First-principles data

YAsS (Pnma), (010) surface plane, 9.4 Å thick film
functional: r2SCAN
surface energy: 1.3 J/m2

Nb4SnC2S (P-6m2)
functional: HSE06
density of states within about 0.4 eV of the Fermi level: 0.363 states/eV per atom

HfPdCu (P4/nmm), Ag substituting for Pd, 1 in 8
functional: r2SCAN
density of states within about 0.4 eV of the Fermi level: 0.300 states/eV per atom

Au2CuSn3 (C2/m), (100) surface, 6.5 Å film
functional: r2SCAN+SOC
remark: doubtful
work function: 4.5 eV

NbVO5 (P21/m), (010) surface plane, 3.7 Å thick film
functional: HSE06
calculated band gap: 3.9 eV

Sn3PtS5Te3 (Cm), In substitutional on Sn (site 1 of 3), 1 in every 6 substituted
functional: HSE06+D3(BJ)
substitution energy: -0.1 eV

Nb2Mn3Pt (R-3m), neutral Mn-on-Nb antisite, 24-site supercell
functional: r2SCAN
density of states within about 0.4 eV of the Fermi level: 0.980 states/eV per atom
spin polarisation near the Fermi level: -1.84 %
net spin moment of the cell: 26.78 μB
largest spin moment on one atom: 3.893 μB

Sc8TaSbS4 (Amm2)
functional: r2SCAN
volume: 21 Å³/atom